{"formula": "Ba3O2Te", "sg": "I4/mmm", "xc": "RPBE+D3", "remark": "doubtful: it includes the strain energy of another functional's geometry", "formation energy per atom [eV atom⁻¹]": -1.85}
{"formula": "CaZn2NSb", "sg": "Pmmm", "xc": "PET-OMAD-S (machine-learned potential)", "formation energy per atom [eV atom⁻¹]": -0.30}
{"formula": "ordered In0.5Ga0.5P0.5As0.5", "sg": "Cm", "xc": "DFT-PBE", "formation energy per atom [eV atom⁻¹]": -0.30}
{"formula": "Cu3ZnF8", "sg": "Cmmm", "xc": "DFT-PBEsol", "formation energy per atom [eV atom⁻¹]": -1.68}
{"formula": "ordered Hf0.5Zr0.5NiAl", "sg": "P-62m", "xc": "DFT-PBE", "remark": "doubtful: it includes the strain energy of another functional's geometry", "formation energy per atom [eV atom⁻¹]": -0.65}
{"formula": "ZrV2N3", "sg": "P-3m1", "xc": "DFT-PBEsol", "formation energy per atom [eV atom⁻¹]": -1.38}
{"formula": "ordered In0.75Ga0.25As", "sg": "P-43m", "xc": "SevenNet-0 (machine-learned potential)", "formation energy per atom [eV atom⁻¹]": -0.25}
{"formula": "3C-carborundum", "sg": "F-43m", "xc": "DFT (LDA)", "formation energy per atom [eV atom⁻¹]": -0.26, "experiment": "formation enthalpy = -65.3 kJ/mol (β, cubic, 298 K)"}
{"formula": "TiNiGe2", "sg": "Pmn21", "xc": "DFT-PBEsol", "formation energy per atom [eV atom⁻¹]": -0.40}
{"formula": "ordered SnS0.375Se0.375Te0.25", "sg": "Pm", "xc": "revTPSS", "remark": "doubtful: it includes the strain energy of another functional's geometry", "formation energy per atom [eV atom⁻¹]": -0.45}
{"formula": "Sr2CrTeO6", "sg": "P-1", "xc": "PBE+U", "formation energy per atom [eV atom⁻¹]": -2.47}
{"formula": "AlB5N5P", "sg": "P3m1", "xc": "PET-MAD-S 1.6 (machine-learned potential)", "remark": "doubtful: it includes the strain energy of another functional's geometry", "formation energy per atom [eV atom⁻¹]": -0.58}
{"formula": "FePtNi6", "sg": "P4/mmm", "xc": "MACE-MPA-0 (machine-learned potential)", "formation energy per atom [eV atom⁻¹]": -0.07}
{"formula": "aluminium thiophosphate (AlPS4)", "sg": "I222", "xc": "DFT (LDA)", "remark": "doubtful: it relaxed to a cell whose proportions differ from the given one's by over 8%", "formation energy per atom [eV atom⁻¹]": -0.65}
{"formula": "CePt2Si2", "sg": "P4/nmm", "xc": "DFT-PBE", "formation energy per atom [eV atom⁻¹]": -1.09}
{"formula": "Lu2NiSi4O12", "sg": "C2/m", "xc": "PBE+U", "formation energy per atom [eV atom⁻¹]": -3.31}
{"formula": "Ag3CuCo2Sn2", "sg": "Amm2", "xc": "PET-OMat-S (machine-learned potential)", "formation energy per atom [eV atom⁻¹]": 0.19}
{"formula": "Zn3InAlO6", "sg": "R3m", "xc": "DFT-PBE", "remark": "doubtful: it includes the strain energy of another functional's geometry", "formation energy per atom [eV atom⁻¹]": -1.79}
{"formula": "Pt3PdGe2Si2", "sg": "Pm", "xc": "DFT-r2SCAN", "formation energy per atom [eV atom⁻¹]": -0.56}
{"formula": "CuPtS2", "sg": "P-3m1", "xc": "DFT-PBEsol", "formation energy per atom [eV atom⁻¹]": -0.14}
{"formula": "cobalt digermanide (CoGe2)", "sg": "I4/mmm", "xc": "DFT-r2SCAN", "remark": "doubtful: it includes the strain energy of another functional's geometry", "formation energy per atom [eV atom⁻¹]": 0.36}
{"formula": "SnCuO2", "sg": "P4mm", "xc": "DFT (LDA)", "formation energy per atom [eV atom⁻¹]": -0.92}
{"formula": "LiInSn2O6", "sg": "R3", "xc": "DFT-PBEsol", "formation energy per atom [eV atom⁻¹]": -1.79}
{"formula": "GaAl5N3P3", "sg": "Cm", "xc": "MACE-MPA-0 (machine-learned potential)", "formation energy per atom [eV atom⁻¹]": -0.70}